Computed values

At the DFT (r2SCAN) level, WCr₄Ir in No. 216 shows a best other order less best altermagnet of 0.8 meV per magnetic atom.